Computed values

Calculations on the formation of MoOCl<sub>2</sub> and SiCl<sub>4</sub> from MoOCl<sub>3</sub> and SiCl<sub>3</sub> via gas-phase abstraction with ωB97X-D3(BJ) yield a Hirshfeld charge on the Mo in the first product of 0.73 e, a Si-Cl distance (new bond in the second product) of 2.02 Å, a Si-Cl Mayer bond order (new bond in the second product) of 1.25 and a Hirshfeld charge on the Si in the second product of 0.34 e.